First-principles data

Within HSE06 ΔSCF on r²SCAN geometries, a Ga atom (with a share of the trapped electrons; neighbours O at 1.86, 1.99, 2.03 and 2.07 Å; nearest metal Ga at 2.61 Å; 1.84 Å from the defect) at an O vacancy (charge 0; the missing O was bonded to 3 Ga; nearest metals Ga at 1.6 Å, Ga at 1.8 Å, Ga at 2.4 Å, Zn at 2.7 Å and Ga at 3.5 Å) in amorphous In-Ga-Zn-O (In:Ga:Zn = 1:2:1) (remark: not checked against measurements; a learned potential made the glass) is found to have a core-electron binding energy shift ΔCEBE of Ga 2p from the Ga mean in the defect-free film of -0.34 eV.